Simulation summary

compound & symmetry & theory & remark & E_mix (ref. In3GaTe3Se and Al3GaTe3Se, both Immm) [meV per atom] \\
\hline
AlIn2GaTe3Se & Immm & DFT-PBEsol & doubtful: the cell and its end members may not have kept one structure & 21.23 \\
Al2InGaTe3Se & Immm & WC & doubtful: the cell and its end members may not have kept one structure & 17.13 \\